Computed values

fluorinated monoclinic HfO2(-111) surface (18.3 F/nm²), surface Hf atom (bonded to 5 F and O, and to N of the adsorbate; 0.1 Å below the adsorbate-free surface's top heavy atom) beside intact adsorbed SiMe3(NMe2), adsorption density 0.76 nm⁻² by PBEsol ΔSCF on r²SCAN+rVV10 geometries (remark: its lab check passed, but had no case like this; the surface is metastable, as it has a lower form; its calibration, in a metal, may not carry over; a bond of the surface opens; less sure for a transition metal in a compound) => core-level Hf 4f7/2 binding energy (from the vacuum level of the adsorbate-free surface, calibrated to one measured line) 24.43 eV